Computed values

amorphous multicomponent oxide with In, Ga and Zn cations in a mole ratio of 4:2:3, O atom (bonded to 2 In and 1 Ga at 1.84 to 2.13 Å), quenched sample no. 1, free of defects by r²SCAN (remark: such values missed their lab check; a learned potential made the glass) => ¹⁷O quadrupolar coupling constant C_Q 4.68 MHz, EFG tensor asymmetry 0.37